We ran r²SCAN+rVV10 on anatase TiO$_{2}$ co-doped with 1 Sr and 2 Ta on Ti sites per 8 formula units (lowest arrangement found, stress-free, space group P1, the ideal anatase cell's axes a ≤ b) (remark: this method missed its lab check; the cell is polar, so this may be a frozen ferroelectric's response) and found that its soft-mode frequency along the c axis is 337 1/cm, its ratio of the soft-mode dielectric strength to the ionic permittivity along a is 0.15 and its Δε$_{soft}$/ε$_{ion}$ along c is 0.12.

We ran r²SCAN+rVV10 on perovskite CaTiO$_{3}$:Y,Al (3 Y_Ca + 3 Al_Ti per 8 f.u.) (one quasi-random cell, stress-free, space group P1, pseudocubic axes a ≤ b ≤ c) (remark: this method missed its lab check; the perovskite cell's tilts and polarity may come from its cation order; the cell is polar, so this may be a frozen ferroelectric's response) and found that its soft-mode frequency along the c axis is 143 1/cm and its Δε$_{soft}$/ε$_{ion}$ along c is 0.09.